Calculated properties

InGeI3 (Cmcm) by HSE06 -> formation energy -0.5 eV/atom
C15 Mo₂Zr (No. 227) by WC -> density of states within about 0.4 eV of the Fermi level 0.645 states/eV per atom
Na₂Cu₂ZrS₄ (sodium copper zirconium sulfide) (No. 12), (010) surface plane, film thickness 5.5 Å by HSE12s -> ionization energy 4.5 eV
Ta-Cu-Ga-Al compound TaCuGaAl (No. 47), neutral Ga-on-Cu antisite defect (GaCu), pure-element reservoirs, 32-atom supercell by PET-OMat-S (machine-learned potential) -> formation energy 0.4 eV